First-principles data

compound	case	theory	remark	isotropic ¹¹⁵In HFCC [MHz]	principal value of A(¹¹⁵In) with the smallest magnitude [MHz]	¹¹⁵In hyperfine interaction along the principal axis of second-strongest coupling [MHz]	principal value of A(¹¹⁵In) with the largest magnitude [MHz]
amorphous InGaZnO4 (a-InGaZnO4)	In atom (neighbours O at 2.11, 2.11, 2.12 and 2.17 Å; nearest metal Zn at 3.06 Å; 2.14 Å from the defect) at an O vacancy (charge +1; the missing O was bonded to 2 In, 1 Ga and 1 Zn; nearest metals In at 2.1 Å, In at 2.2 Å, Ga at 2.4 Å, Zn at 2.5 Å and In at 3.2 Å)	HSE06 on r2SCAN geometries	not checked against measurements; a learned potential made the glass; this method's Ga and In couplings were 30 to 70% too small in two measured radicals; the isotropic part lacks core polarization; this form is never the stable one in HSE06	1419	1366	1370	1522